DFT results

With HSE06, we obtain for Ag1 Cu1 F6 Rb1 (space group #5) a theoretical band gap Eg of 2.54 eV.